Simulation summary

Within hybrid DFT (HSE06), Zr3GeO8 (space group P-43m, cubic) (remark: doubtful) is found to have a directionally averaged hole effective mass (harmonic mean) of 2.796 m_e.